Simulation summary

With PBEsol, we obtain for ScFeGa5 [P4/mmm] (remark: without LO-TO splitting) a highest-frequency Γ mode without LO–TO splitting of 297 cm^-1.
With HSE06+D3(BJ), we obtain for Hf2SiAsTe2 [P-4m2] a density of states within about 0.4 eV of the Fermi energy of 0.201 states/eV per atom.
Calculations on Hf3C2N [P-3m1] with r²SCAN yield a lattice constant a of 3.258 Å, a c lattice constant of 7.978 Å, a theoretical density of 12.99 g cm⁻³, a nearest-neighbor distance averaged over all atoms of 2.281 Å, a minimum distance from N to its nearest neighbors of 2.325 Å and a maximum first-shell N–neighbour separation r_max of 2.325 Å.
With LDA, we obtain for RbLaO2 [R3m] a calculated direct band gap of 3.716 eV.
With r²SCAN, we obtain for MgBe2Zn2Se5 [R3m] a theoretical density of 4.455 g cm⁻³, a nearest-neighbor distance averaged over all atoms of 2.343 Å, a lattice constant a of 3.894 Å, a c lattice constant of 48.36 Å and a mean radius of the first coordination shell around the selenium site of 2.384 Å.
Calculations on ordered Hf0.5Ti1.5P [I4mm] with PBEsol yield a density of states within about 0.2 eV of the Fermi energy of 0.544 states/eV per atom, a G_Hill of 90.43 GPa, a Hill Young's modulus EH of 229.7 GPa, an elastic stiffness coefficient c11 of 242.3 GPa, an elastic stiffness coefficient c12 of 143.2 GPa and an elastic stiffness coefficient c13 of 98.59 GPa.
Calculations on MgAu4Sn [F-43m] with PBEsol yield an average volume per atom of 19.4 Å³ per atom.
Calculations on YInSe3 [Pnma] with PBEsol yield a lowest optical phonon frequency at Γ (imaginary shown as negative) of -45.18 cm^-1.
Calculations on NaIrTe2 [P-3m1] with PBEsol yield a bulk modulus K of 50 GPa.
With r²SCAN, we obtain for Nb4ZnC2P [P-6m2] a lattice constant a of 3.238 Å, a c lattice constant of 12.44 Å, a theoretical density of 7.232 g cm⁻³ and a nearest-neighbor distance averaged over all atoms of 2.320 Å.
With PBEsol, we obtain for PbZn3S4 [P-43m] a lowest optical phonon frequency at Γ (imaginary shown as negative) of 52.86 cm^-1, a direction-averaged optical dielectric constant of 7.066, a n∞ (orientational average) of 2.658 and an optical anisotropy Δn (ne − no) of 0.000.
With rVV10, we obtain for Mg2H2O3 [P-3m1] (remark: without LO-TO splitting) a highest-frequency Γ mode without LO–TO splitting of 3736 cm^-1.